{"formula": "Ti_ad on free-standing ML 2H-MoSe2", "xc": "r2SCAN+rVV10", "thermodynamically stable charge state with the Fermi level at mid-gap [e]": 0.00}
{"formula": "CH3NHC_ads on cobalt (0001)", "xc": "rev-vdW-DF2", "remark": "this method missed its lab check", "energy of formation from CH4(g), NH3(g) and H2(g) [eV]": 1.70}
{"formula": "cubic GaAs", "case": "B replacing Ga, charge 0, Td symmetry", "xc": "PBEsol at r2SCAN's lattice", "mean B–As distance over 4 neighbors of the defect B atom in a 64-site cell with one k-point [angstrom]": 2.168}
{"formula": "surface reaction Al(C2H5)3Cl* + Ir(CO)3* ⟶ Al(C2H5)2Cl* + Ir(C2H5)(CO)3* on the Al/Ir-terminated IrAl(110) slab", "xc": "rev-vdW-DF2", "remark": "this method puts whole depositions too far uphill; a bond is so stretched that an adsorbate may be little more than its pieces", "ΔE of reaction with adsorbates at infinite separation [eV]": -0.75}